First-principles data

r²SCAN gives tetragonal Rh₂TiAl in I4/mmm a reflectivity at 450 nm of 48 %, a reflectivity at 550 nm of 48 %, a reflectivity at 633 nm of 47 % and a reflectivity at 650 nm of 47 %.